DFT results

Q: What does r²SCAN give for RuSi [Pm-3m] (in shear on (123) along [11-1], other stresses relaxed)?
A: The length of the most stretched Ru–Si bond at 0% shear strain is 2.523 Å, the length of the most stretched Ru–Si bond at 1.4% shear strain is 2.542 Å, the length of the most stretched Ru–Si bond at 3.5% shear strain is 2.571 Å, the length of the most stretched Ru–Si bond at 7% shear strain is 2.624 Å and the length of the most stretched Ru–Si bond at 10.5% shear strain is 2.684 Å.